According to GGA-PBE, a neutral N vacancy (site 1 of 4) in Hf4ZrCN4 [Cm] (30-atom cell) has a density of states within about 0.4 eV of the Fermi energy of 0.276 states/eV per atom. According to LAK, a Bi substitutional on Zr (Bi_Zr) in Ba2ZrSnO6 [P4/mmm] (sublattice concentration 1/4) (remark: doubtful: the moment doesn't fit the electron count, so bands are partly filled on this k-mesh) has a total spin magnetic moment of the cell of 0.778 μB and a maximum local spin moment of 0.160 μB. At the HSE06@PBE level, a sheet of ordered GeSe0.5Te0.5 [P21/m] (layer count 1) shows a CBM depth below vacuum of 3.15 eV. At the PBE0 level, substitutional Ge (Ge_Si) (site 2 of 2) in R8 Si [R-3] (sublattice concentration 1/32) shows a computed occupied-unoccupied gap of 0.000 eV. According to GGA-PBEsol, a N substitutional on O (N_O) in low quartz (SiO2) (N doping level: 5.56%) (remark: doubtful) has a maximum local spin moment of 0.506 μB. At the r2SCAN+rVV10 level, a neutral O interstitial in TaMo3S8 [Pmm2] (24-atom cell) shows a density of states within about 0.4 eV of the Fermi energy of 0.206 states/eV per atom. According to GGA-PBEsol, orthorhombic PtSi (001) [Pnma] (d_slab = 5.9 Å) has a density of states within about 0.2 eV of the Fermi energy of 0.530 states/eV per atom. At the r²SCAN level, a sheet of Zn3CoBr8 shows a magnetic moment of 0.25 μ_B/atom. According to PET-OMAD-S (machine-learned potential), hexagonal perovskite CsMgCl3 has a mean atomic volume of 27.6 A^3/atom. At the GGA-PBE level, Ti3Ta3Al2C4 [P-3m1] shows a density of states within about 0.4 eV of the Fermi energy of 0.306 states/eV per atom. At the MACE-MPA-0 (machine-learned potential) level, InAl3Ga2N6 [Cm] shows a heat of formation of -0.87 eV per atom. At the GGA-PBEsol level, the (100) surface of NaN3 [C2/m] (17.7 Å film) shows a nearest-neighbor distance averaged over all atoms of 1.503 Å, a slab thickness d between the centres of the outermost atoms of 15.62 Å and a closest atom–atom distance of 1.176 Å.